Simulation summary

[rev-vdW-DF2] SiBr2Cl* → SiBrCl* + Br* on the Si-terminated TaSi2(10-12) surface: silicon-bromine distance in the activated complex (bond being broken) = 3.14 Å, ν‡ (magnitude of the imaginary frequency, fixed slab) = 54 cm⁻¹, net charge on the adsorbate at the saddle point (Bader partitioning) = -0.65 e, zero-point energy correction to the forward activation energy = -0.01 eV